freestanding ZrO2 membrane with (111) faces and 3 cation layers, derived from the polar oIII polymorph (Pca2_1), c as the polar axis, unpassivated / r2SCAN+rVV10 (remark: not checked against measurements) / mean metal–ligand bond distance ⟨d⟩ in metal layer 1 numbered from the positive polar face 2.113 Å / mean metal–ligand bond distance ⟨d⟩ in metal layer 2 numbered from the positive polar face 2.139 Å / mean metal–ligand bond distance ⟨d⟩ in metal layer 3 numbered from the positive polar face 2.123 Å
freestanding HfO2 membrane with (011) faces and 8 cation layers, derived from the centrosymmetric Pbcn polymorph, indexing cell: 4.9 × 5.7 × 5.2 Å, adsorbates: none / r2SCAN+rVV10 (remark: not checked against measurements) / avg. bond length (cation layer no. 1 from the surface, top/bottom avg.) 2.010 Å / avg. bond length (cation layer no. 2 from the surface, top/bottom avg.) 2.058 Å / avg. bond length (cation layer no. 3 from the surface, top/bottom avg.) 2.088 Å / avg. bond length (cation layer no. 4 from the surface, top/bottom avg.) 2.076 Å
slab model of the monoclinic Hf0.5Zr0.5O2 (101) surface (P21/c, free-standing, 5 cation layers), alternating Hf and Zr planes, bare surfaces / r2SCAN+rVV10 (remark: not checked against measurements) / average bond distance in metal layer 1 counting from the face with the higher vacuum energy 2.034 Å / average bond distance in metal layer 2 counting from the face with the higher vacuum energy 2.076 Å / average bond distance in metal layer 3 counting from the face with the higher vacuum energy 2.143 Å / average bond distance in metal layer 4 counting from the face with the higher vacuum energy 2.109 Å / average bond distance in metal layer 5 counting from the face with the higher vacuum energy 2.031 Å